Computed values

Mg-doped monoclinic Hf₀.₅Zr₀.₅O₂ (P21/c) with Mg on 3.12% of cation sites and charge-compensating vacancies on 1.56% of O sites, ε_xx = ε_yy = +2% referred to the polar phase's (001) plane, this phase's own lowest-energy orientation, one SQS realization, Zr₁₆Hf₁₅MgO₆₃ | HSE06 on r2SCAN+rVV10 geometries (remark: not checked against measurements) | energy difference from the polar Pca2_1 film, E − E_film(Pca2_1) -94.7 meV per formula unit
monoclinic (P21/c) HfO2 with Ca on 3.12% of the cation sites and compensating vacancies on 1.56% of the O sites, clamped to the polar phase's (001) plane at +2% biaxial strain, in its own lowest orientation, one quasi-random Hf31CaO63 cell | r2SCAN+rVV10 (remark: not checked against measurements) | energy difference from the polar Pca2_1 film, E − E_film(Pca2_1) -70.1 meV per formula unit
polar o-Hf₀.₅Zr₀.₅O₂ with 6.25% of the cations replaced by Ti, ε_xx = ε_yy = +1% referred to the polar phase's (001) plane, this phase's own lowest-energy orientation, one SQS realization, Hf₁₅Zr₁₅Ti₂O₆₄ | GGA-PBEsol (remark: not checked against measurements) | energy difference from the polar Pca2_1 film, E − E_film(Pca2_1) -4.3 meV per formula unit
HfO₂ in the antipolar Pbca structure with a cation-site Ti doping level of 6.25%, ε_xx = ε_yy = 0% referred to the polar phase's (111) plane, this phase's own lowest-energy orientation, one SQS realization, Hf₃₀Ti₂O₆₄ | r2SCAN+rVV10 (remark: not checked against measurements) | energy difference from the polar Pca2_1 film, E − E_film(Pca2_1) -16.4 meV per formula unit